DFT results

crystal & space group & case & method & DOS within ~0.4 eV of E_F [states/eV per atom] \\
\hline
monoclinic CoPt4Ni3Si4 & Pm & neutral interstitial hydrogen, calculated in a cell of 24 atoms & r²SCAN+SOC & 0.247 \\
hexagonal ZrWMo2S8 & P-6m2 & - & r²SCAN+rVV10 & 0.137 \\
rhombohedral Mg3Pd4Sb & R-3m & neutral antimony monovacancy, calculated in a cell of 32 atoms & r²SCAN & 0.363 \\
trigonal HfZr4Se7Te3 & P3m1 & bismuth incorporated on the zirconium sublattice (site 1 of 4), Bi doping level: 25% & optB88-vdW & 0.293 \\